Crystal & Case & Method & Shortest interfacial N-Ti bond, adsorbate N to substrate Ti [Å] \\
\hline
HNMe2 adsorbed on bare TiN(100) & coverage 0.86 per nm², intact & vdW-DF2 & 2.42 \\